DFT results

With r2SCAN meta-GGA, we obtain for Ba3AgCu2S3F3 (Pmmn) a mean atomic volume of 19.8 Å^3/atom.
Calculations on the cobalt germanide Co3Ge (P63/mmc) with r2SCAN meta-GGA yield a crystallographic density D_x of 9.18 g/cm3, an atomisation energy per atom of 4.45 eV/atom and a total density of states (TDOS) at E_F of 0.863 per eV per atom.
Calculations on the copper zinc aluminum telluride CuZn2AlTe4 (I-42m) with DD-RSH-CAM with spin-orbit coupling yield an offset of the lowest direct gap above the band gap calculated with DD-RSH-CAM of 0.00 eV.
Calculations on Ca26GeS27 (Fm-3m) with HSE06 hybrid DFT yield a calculated band gap E_g of 3.11 eV.